Simulation summary

* LiSb3O4Br2 in Amm2: r²SCAN mean Bader charge (Li) 0.92 e, mean Bader charge (Sb) 1.92 e, mean Bader charge (O) -1.32 e, mean Bader charge (Br) -0.69 e
* Y<sub>2</sub>Ag<sub>3</sub>Cd<sub>3</sub> in No. 160: r²SCAN states at the Fermi level per eV per atom of its element (Y 4d) 1.28, states at the Fermi level per eV per atom of its element (Ag 4d) 0.055, states at the Fermi level per eV per atom of its element (Cd 4d) 0.010
* Ca3PdPt6B2 in R-3m: r²SCAN interband ε2 (0.5 eV) 44, interband ε2 (0.75 eV) 44, interband ε2 (1 eV) 45, interband ε2 (1.25 eV) 41, interband ε2 (1.5 eV) 35, interband ε2 (2 eV) 16
* MgHfMoO<sub>6</sub> in No. 102: r2SCAN shifted to the HSE06 gap onset of direct absorption at 1 per μm 3.48 eV, theoretical onset above band gap 0.40 eV, onset of direct absorption at 10 per μm 3.64 eV, direct absorption at 589 nm 0.00 per μm, efficiency of an ideal solar cell 0.5 μm thick by direct absorption 1.6 %
* Sc<sub>3</sub>Mo<sub>2</sub>Si<sub>3</sub> in No. 193: r²SCAN states at the Fermi level per eV per atom of its element (Sc 3d) 0.55, states at the Fermi level per eV per atom of its element (Mo 4d) 0.69, states at the Fermi level per eV per atom of its element (Si 3p) 0.10
* CaYIn<sub>2</sub> in No. 225: r²SCAN unscreened plasma energy of free electrons 5.00 eV, lowest plasmon 11.90 eV, sunlight absorbed by an opaque piece 40 %, daylight through a 10 nm film 17 %, mean interband ε2 from 800 to 2500 nm 18
* Ba2HOBr in P3m1: r2SCAN + spin-orbit coupling r2SCAN gap with the coupling 3.72 eV
* NiCu<sub>2</sub>Zn<sub>3</sub> in No. 164: r²SCAN shear modulus 38.0 GPa, Young's modulus 105 GPa, Poisson ratio 0.38, density 8.71 g/cm³, hydrostatic bulk modulus 146 GPa, universal anisotropy index 22
* DyBe<sub>13</sub> in No. 226: r²SCAN interband ε2 (3 eV) 13, interband ε2 (5 eV) 12
* NaBa2CeS4 in P2/m: r2SCAN+rVV10 electron density of states mass 0.47 m_e, effective density of conduction states at 300 K 8.2e+18 per cm³, distance to the next conduction band of its spin 0.72 eV, distance to the conduction bottom of the other spin 0.10 eV, hole density of states mass 18 m_e, effective density of valence states at 300 K 1.8e+21 per cm³
* Ti<sub>2</sub>CoIr<sub>2</sub>AuAl<sub>2</sub> in No. 115: r²SCAN mean Bader charge (Ti) 1.52 e, mean Bader charge (Co) -0.59 e, mean Bader charge (Ir) -2.49 e, mean Bader charge (Au) -1.33 e, mean Bader charge (Al) 1.92 e
* C18H18Br2N2 in P21/c: r2SCAN+rVV10 mean electron mass 2.40 electron masses
* Ba<sub>3</sub>DyInS<sub>6</sub> in No. 167: r2SCAN+rVV10 nearest neighbours (In–S) 2.63 Å, nearest neighbours (Dy–S) 2.76 Å, nearest neighbours (Ba–S) 3.16 Å
* CeRuSn in No. 12: r²SCAN field gradient Vzz (Ru) 23.0 ×10²¹ V/m², field gradient's asymmetry (Ru) 0.10, quadrupole coupling size (Ru) 256 MHz, highest NQR line (Ru) 76.7 MHz, field gradient Vzz (Sn) -15.4 ×10²¹ V/m², field gradient's asymmetry (Sn) 0.87
* MnPd12Sb3 in P4/mmm: r²SCAN mean Bader charge (Mn) 0.94 e, mean Bader charge (Pd) -0.24 e, mean Bader charge (Sb) 0.66 e
* hcp elemental ruthenium: r²SCAN resistivity times mean free path along worst axis 5.09 ×10⁻¹⁶ Ω m²